Task: estimate the r2SCAN result for CaIr3 in Cmcm.
Answer: formation energy from the elements -0.1 eV/atom

Task: estimate the r2SCAN result for YFeIr in P4122.
Answer: formation energy from the elements -0.6 eV/atom

Task: estimate the r2SCAN result for Nb8Si in P4/mmm.
Answer: formation energy from the elements -0.2 eV/atom

Task: estimate the r2SCAN result for SrMo2SnAs6 in P-1.
Answer: formation energy from the elements -0.2 eV/atom

Task: estimate the r2SCAN result for Sr3As2 in Cmcm.
Answer: formation energy from the elements -1.3 eV/atom
In experiments on Sr3As2 (phase not stated), the formation enthalpy is -147.3 kcal/mol (298 K).

Task: estimate the r2SCAN+U result for SrZnNiO3 in Pmmn.
Answer: formation energy from the elements -1.9 eV/atom

Task: estimate the r2SCAN result for TiTaMn4 in P63mc.
Answer: formation energy from the elements -0.1 eV/atom

Task: estimate the r2SCAN result for NbInSn in Ama2.
Answer: formation energy from the elements -0.1 eV/atom

Q: What does r2SCAN give for Sr4ScO5 in C2/m?
A: The formation energy from the elements is -3.0 eV/atom.

Q: What does PBEsol give for TaPtAs in Pnma?
A: The formation energy from the elements is -0.3 eV/atom.

Task: estimate the r2SCAN+rVV10 result for NdPd2Sb in P63/mcm (without spin polarization).
Answer: formation energy from the elements -1.0 eV/atom

Task: estimate the r2SCAN result for Hf10Rh4Zn in I4/mmm.
Answer: formation energy from the elements -0.6 eV/atom

Q: What does r2SCAN give for AgCuPdO2 in C2/m?
A: The formation energy from the elements is -0.5 eV/atom.

Q: What does r2SCAN+rVV10 give for K2AgHgAsSe in P-3m1?
A: The formation energy from the elements is -0.6 eV/atom.

Task: estimate the r2SCAN+U result for NiRuSbO6 in Cmmm.
Answer: formation energy from the elements -1.4 eV/atom

Q: What does r2SCAN give for chalcopyrite CuAlS2 in I-42d?
A: The formation energy from the elements is -1.0 eV/atom.